Compound  Space group  Case  Theory  Distance from S to Si (the nearest Si) [Å]  Stretching force constant between S and Si (the nearest Si) [eV/Å²]  Distance from S to Si (the 2nd to 4th nearest Si) [Å]  Stretching force constant between S and Si (the 2nd to 4th nearest Si) [eV/Å²]
diamond cubic Si  Fd-3m  S on Si's site, charge +1, 1 unpaired electron  DFT-r2SCAN  2.40  2.0  2.47  0.1